DFT results

Within r²SCAN, Pb substituting for In in Ni3InSn2 (P6/mmm) (1 in 6) is found to have a substitutional energy of 0.79 eV.